(010) La2NSb surface (C2/c) by r2SCAN+rVV10 => specific surface energy 0.6 J/m²
α-Mg2O7V2 (P21/c) by DFT-r2SCAN => electron polaron level below the CBM 1.78 eV, electron self-trapping energy 0.86 eV, small electron polaron binding energy on a metal or metalloid site 0.86 eV
K2SrAl4Si4 (I4/mmm) by r2SCAN+rVV10 => weighted surface energy γ̄ (Wulff shape) 0.36 J/m², percentage area of the main crystallographic form in the equilibrium habit 64 %, flatness of the crystal's equilibrium form 3.89, degree of elongation of the equilibrium particle shape 1, sphericity (Wulff construction) 0.69, E_form (5 nm NP) -0.128 eV/atom
H4Li2O6Te (C2/c) by r2SCAN+rVV10 => ΔHf -1.4 eV/atom